Computed values

r²SCAN with semicore states predicts that an O atom (bonded to 1 Ga and 3 Zn at 1.81 to 2.04 Å) in amorphous phase of In-Ga-Zn-O with 1:3:2 cation stoichiometry (defect-free, quenched sample 4) (remark: such values missed their lab check; a learned potential made the glass; the sign means little, as η is near 1) has a quadrupole coupling C_Q of ¹⁷O of 2.71 MHz.
LAK on r²SCAN geometries gives an O atom (bonded to 1 In and 2 Ga; 3.72 Å from the defect) at interstitial H (charge -1; as H on metal; nearest metals Zn at 1.7 Å, Zn at 1.8 Å, In at 2.1 Å, In at 3.1 Å and In at 3.3 Å) in amorphous phase of In-Ga-Zn-O with 2:1:1 cation stoichiometry (remark: such values missed their lab check; a learned potential made the glass; usually not the lowest form at this charge) a quadrupole coupling C_Q of ¹⁷O of 4.02 MHz.